Calculated properties

rev-vdW-DF2 predicts that NiPSe3 [R-3] (remark: not the ground state) has a volume of 21 Å³ per atom. PET-OMAD-S (machine-learned potential) gives Al2AsN [Cm] a volume of 15 Å³ per atom. GGA-PBEsol predicts that VMo2Mn3 [P4/mmm] has a volume of 12 Å³ per atom. HSE06 hybrid DFT gives Hf4Zr2S3 [P-1] a volume of 20 Å³ per atom.